First-principles data

When a Si vacancy with added 3 H near the interface of pseudomorphic Si0.75Ge0.25 on Si(001) (3.4 Å into the Si from interface 1) is calculated with hybrid DFT (HSE06) (remark: one site in one model; not checked against measurements), the binding energy (positive if bound) relative to 3 separate atoms of interstitial H 6.8 Å into the Si (Fermi level at the CBM of Si0.75Ge0.25) is 5.56 eV.